DFT results

With r2SCAN+rVV10, we obtain for AgBa4I5 (space group Immm) a calculated bandgap energy of 0.00 eV.